Calculated properties

- SmAu2Al2 [P4/nmm, tetragonal]: DFT (r2SCAN) worst-axis ρ_0λ 18.9 ×10⁻¹⁶ Ω m²
- NbCoRu2 [Amm2, orthorhombic]: DFT (r2SCAN) plasma frequency 3.27 eV, root-mean-square Fermi velocity 2.23 ×10⁵ m/s, product of resistivity and mean free path 11.5 ×10⁻¹⁶ Ω m², min. plasma freq. 2.77 eV, max. plasma freq. 3.68 eV, ρλ along the most favorable axis 9.36 ×10⁻¹⁶ Ω m²